Simulation summary

Nb on Hf's site next to Si on Hf's site in monoclinic HfO2 (P21/c) (in its lowest form at each charge) was studied in HSE06 (remark: the supercell may bias an open shell's anisotropy; not checked against measurements), where its dE_f/dε for biaxial strain in the (001) plane, tension positive, q = 0 equals 107 meV/% and its strain coefficient of the formation energy for uniaxial stress along [100], tension positive, charge state q = 0 equals -36 meV/%.
the reaction AlH(CH3)2* → Al(CH3)2* + H* on Al-terminated γ-TiAl(110) precovered with 17.5 F per nm² (1.37 nm² cell) was studied in optB88-vdW//rev-vdW-DF2 (remark: the same calculation in rev-vdW-DF2 missed its lab check on clean surfaces' barriers; the layer has a lower arrangement that the search missed; the barrier may be too high, as the path starts above the reactants' lowest state; the surface itself rearranges; the layer rearranges into a higher form than its reference, and a lower one may exist; the search may have missed a lower arrangement of the layer; may include a further rebuilding of the surface; it binds differently on the clean surface), where its TS energy shift, covered minus clean surface, gas-referenced equals 1.18 eV.
Within HSE06 on r2SCAN geometries, an O atom (bonded to 2 Ga and 1 Zn; 3.43 Å from the defect) at an O vacancy holding two H (charge +2; as one H on metal and a hydroxyl; the missing O was bonded to 2 Ga and 1 Zn; nearest metals Zn at 1.7 Å, Ga at 1.8 Å, Ga at 3.1 Å, Ga at 3.3 Å and Ga at 3.3 Å) in amorphous gallium zinc oxide with an atomic Ga:Zn ratio of 2:1 (remark: such values missed their lab check; a learned potential made the glass; includes a lasting rearrangement of the glass) is found to have a ¹⁷O quadrupole coupling constant (C_Q) of 5.05 MHz.
Within rev-vdW-DF2, the reaction Si2H6* → 2 SiH3* on Si-terminated NiSi2(111) precovered with 1.7 PF3 per nm² (1.15 nm² cell) (remark: not checked against measurements; an adsorbed state may be short-lived) is found to have a ΔE$_{r}$ (each adsorbed species calculated separately) of -1.14 eV.
Within LAK on r2SCAN geometries, an O atom (bonded to 3 In and 1 Ga; 3.29 Å from the defect) at an O vacancy (charge 0; the missing O was bonded to 2 In and 1 Ga; nearest metals In at 1.5 Å, In at 2.0 Å, Ga at 2.1 Å, Ga at 3.2 Å and Zn at 3.4 Å) in amorphous indium gallium zinc oxide with an atomic ratio of In:Ga:Zn = 2:1:2 (remark: such values missed their lab check; a learned potential made the glass) is found to have a ¹⁷O quadrupole coupling constant (C_Q) of 3.00 MHz.
The band of the Si-O stretch of O bonded to Hf and Si (mixed with the symmetric Hf-O stretch of O bonded to Hf and Si; the higher in wavenumber of 2 such; one mode per cell) at the reacting site after the step O-H* + O-HfBr3* → (O)2HfBr2* + HBr (earlier: HfBr4 binds at O-H and loses Br as HBr) on a-SiO$_{2}$ (4.1 OH/nm²) (1.5 nm² cell) was studied in rev-vdW-DF2 (remark: not checked against measurements; one small patch, and a learned potential made the glass; the product may have lower forms), where its IR band intensity per simulation cell (electric field along the surface normal) equals 250 km/mol.
The Si–O complex (Si$_{\mathrm{In}}$–O$_{\mathrm{P}}$) in zinc-blende InP (F$\bar{4}$3m) (charge +1, spin 1/2, about Cs symmetry, nucleus: In with 4 P at 2.55 to 2.57 Å, 4.16 Å from the atom with the most spin, mean of 2 alike) was studied in PBEsol on HSE06 geometries (remark: this charge is never the stable one), where its net spin within the atom's Voronoi cell equals 0.013 electrons.
a GaAs(110) slab with 2.2 HCl per nm² adsorbed on its originally bare surface (1.35 nm² cell) was studied in r2SCAN+rVV10 (remark: this method missed its lab check on level shifts), where its VBM of the upper half of the slab vs. vacuum equals -5.82 eV and its lowest unoccupied eigenvalue of the upper half of the slab, aligned to the vacuum level equals -4.41 eV.